Simulation summary

Calculations on Ir replacing Pd in L12 PdCu$_{3}$ in Pm$\bar{3}$m (1 in 8) with SCAN+rVV10 yield an electronic DOS in a window of about ±0.4 eV centered on the Fermi energy of 0.458 states/eV per atom. With r2SCAN, we obtain for FeCoN$_{2}$ in P$\bar{4}$m2 an electronic DOS in a window of about ±0.4 eV centered on the Fermi energy of 0.599 states/eV per atom and a ΔE$_{mix}$ vs. F$\bar{4}$3m CoN and F$\bar{4}$3m FeN of -18.42 meV atom⁻¹. Calculations on V4AgTe8 in I-4m2 with HSE06 yield an electronic DOS in a window of about ±0.4 eV centered on the Fermi energy of 0.238 states/eV per atom, a DOS spin polarization near E$_{F}$ of -21.31 % and a highest spin magnetic moment among all atomic sites of 2.030 μ_B. Calculations on a neutral S-on-Se antisite (site 3 of 4) in TaPt$_{2}$S$_{2}$Se$_{4}$ in Cm (27-atom cell) with rVV10 yield an electronic DOS in a window of about ±0.4 eV centered on the Fermi energy of 0.367 states/eV per atom. Calculations on Hf$_{4}$Co$_{7}$Si$_{6}$ in Im$\bar{3}$m with LDA yield an electronic DOS in a window of about ±0.4 eV centered on the Fermi energy of 0.497 states/eV per atom. Calculations on Rh$_{3}$Ni$_{3}$Cu$_{2}$Al$_{8}$ in P4/mmm with HSE06 yield an electronic DOS in a window of about ±0.4 eV centered on the Fermi energy of 0.277 states/eV per atom. Calculations on Co4CuAl5 in C2/m with PBEsol yield an electronic DOS in a window of about ±0.4 eV centered on the Fermi energy of 0.542 states/eV per atom. Calculations on Si replacing Fe (4-fold site) in Fe$_{3}$O$_{4}$ in I4$_{1}$/amd (1 in 12) with SCAN yield an electronic DOS in a window of about ±0.4 eV centered on the Fermi energy of 0.443 states/eV per atom, a DOS spin polarization near E$_{F}$ of -99.90 %, a net spin magnetisation per cell of 50 μ_B and a highest spin magnetic moment among all atomic sites of 4.037 μ_B. Calculations on Ni$_{5}$AlS$_{2}$ in I4/mmm with r2SCAN+rVV10 yield an electronic DOS in a window of about ±0.4 eV centered on the Fermi energy of 0.521 states/eV per atom. With HSE06, we obtain for a neutral Sc-on-Bi antisite in Sc$_{4}$BiSe$_{3}$ in Pmmm (32-atom cell) an electronic DOS in a window of about ±0.4 eV centered on the Fermi energy of 0.480 states/eV per atom. Calculations on Ca$_{2}$Ni$_{4}$InSb$_{3}$ in P$\bar{4}$m2 with r2SCAN yield an electronic DOS in a window of about ±0.4 eV centered on the Fermi energy of 0.531 states/eV per atom. With rVV10, we obtain for Se substituting for Te (next to 2 Mo and 1 V) in V2WMoTe8 in Pmm2 (1 in 16) an electronic DOS in a window of about ±0.4 eV centered on the Fermi energy of 0.580 states/eV per atom, a net spin magnetisation per cell of 2.643 μ_B and a highest spin magnetic moment among all atomic sites of 0.737 μ_B. Calculations on a neutral vacant Mg site in Mg$_{6}$Bi$_{2}$N in Fm$\bar{3}$m (36-atom cell) with HSE12s yield an electronic DOS in a window of about ±0.4 eV centered on the Fermi energy of 0.166 states/eV per atom. Calculations on Ag replacing Cu in CuAl$_{2}$O$_{4}$ in Fd$\bar{3}$m (1 in 4) with PBEsol yield an electronic DOS in a window of about ±0.4 eV centered on the Fermi energy of 0.497 states/eV per atom, a DOS spin polarization near E$_{F}$ of -56.23 %, a net spin magnetisation per cell of 3.915 μ_B and a highest spin magnetic moment among all atomic sites of 0.684 μ_B. With r2SCAN+SOC, we obtain for a neutral vacant Sn site in Zr$_{5}$AgSn$_{3}$ in P6$_{3}$/mcm (36-atom cell) an electronic DOS in a window of about ±0.4 eV centered on the Fermi energy of 0.688 states/eV per atom. With HSE06, we obtain for Lu replacing Pt in L12 PtCu$_{3}$ (1 in 8) an electronic DOS in a window of about ±0.4 eV centered on the Fermi energy of 0.244 states/eV per atom. Calculations on Cu2BeGeSe3Te in Cm with PBEsol yield an electronic DOS in a window of about ±0.4 eV centered on the Fermi energy of 0.212 states/eV per atom. Calculations on ZrPd$_{2}$Cu in Pmmn with MS0 yield an electronic DOS in a window of about ±0.4 eV centered on the Fermi energy of 0.404 states/eV per atom. With PBEsol, we obtain for O replacing N in Sc$_{2}$TiSnN in P4/mmm (1 in 6) an electronic DOS in a window of about ±0.4 eV centered on the Fermi energy of 0.824 states/eV per atom. With PBEsol, we obtain for HfZnGa$_{2}$ in P4/mmm an electronic DOS in a window of about ±0.4 eV centered on the Fermi energy of 0.270 states/eV per atom, a G$_{VRH}$ of 70.47 GPa, a modulus of elasticity (Hill average) of 176.2 GPa, an elastic stiffness constant C$_{11}$ of 203.8 GPa, an elastic stiffness constant C$_{12}$ of 71.15 GPa and an elastic stiffness constant C$_{13}$ of 71.09 GPa. With HISS, we obtain for a neutral N interstitial in Ta$_{3}$Nb$_{2}$N$_{5}$ in P$\bar{6}$m2 (40-atom cell) an electronic DOS in a window of about ±0.4 eV centered on the Fermi energy of 0.072 states/eV per atom. Calculations on Mg6ZnInGa in P-62c with vdW-DF-C09 yield an electronic DOS in a window of about ±0.4 eV centered on the Fermi energy of 0.381 states/eV per atom. Calculations on Ga replacing In (12-fold site) in CoIn$_{4}$ in R$\bar{3}$m (1 in 28) with HSE06 yield an electronic DOS in a window of about ±0.4 eV centered on the Fermi energy of 0.338 states/eV per atom. With HSE06, we obtain for La substituting for Ba in Ba2Nb5O9 in P4/mmm (1 in 4) an electronic DOS in a window of about ±0.4 eV centered on the Fermi energy of 0.136 states/eV per atom.